Computed values

## fluorinated monoclinic ZrO2(001), with 7.5 bridging F per nm², recoil ejection of O from the surface, momentum imparted along the outward normal to O lying 0.22 Å below the uppermost atom and held to the surface by 2 O-Zr bonds, 1.07 nm² surface cell at 0 K
r2SCAN molecular dynamics results
remark: not checked against measurements
outward kinetic energy left to the O once it has escaped (estimated after a recoil of 10.43 eV): 0.40 eV
outward kinetic energy left to the O once it has escaped (estimated after a recoil of 13.39 eV): 3.53 eV

## initially bare W(110), then modified (added O: 1.2 per nm²), recoil ejection of O from the surface, kick along the outward normal to the O atom, which has 3 O-W bonds to the surface and is outermost, 0.85 nm² cell at 0 K
r2SCAN molecular dynamics results
remark: not checked against measurements
outward kinetic energy left to the O once it has escaped (estimated after a recoil of 7.635 eV): 0.19 eV
outward kinetic energy left to the O once it has escaped (estimated after a recoil of 10.57 eV): 3.17 eV

## fluorinated monoclinic HfO2(001), with 7.6 bridging F per nm², recoil ejection of O from the surface, momentum imparted along the outward normal to O lying 1.71 Å below the uppermost atom and held to the surface by 3 O-Hf bonds, 1.06 nm² surface cell at 0 K
r2SCAN molecular dynamics results
remark: not checked against measurements
outward kinetic energy left to the O once it has escaped (estimated after a recoil of 12.16 eV): 0.40 eV
outward kinetic energy left to the O once it has escaped (estimated after a recoil of 14.27 eV): 2.92 eV

## bare α-Al2O3(1-102), recoil ejection of O from the surface, 1.22 nm² slab at 0 K, outermost O launched along the outward normal, 3 bonds to substrate Al
r2SCAN molecular dynamics results
remark: not checked against measurements
outward kinetic energy left to the O once it has escaped (estimated after a recoil of 11.69 eV): 0.26 eV
outward kinetic energy left to the O once it has escaped (estimated after a recoil of 13.66 eV): 2.76 eV